DFT results

LaIrH2 in Cmcm / DFT (r2SCAN) / volumetric mass density 9.83 g/cc / energy above the lowest-energy combination of other phases 15 meV per atom / E$_{coh}$ 4.64 eV per atom / N(E$_{F}$) 0.14 per eV per atom
PmCuOSe in P4/nmm / hybrid DFT (HSE06) (remark: 4f levels left out) / calculated VBM–CBM gap 2.6 eV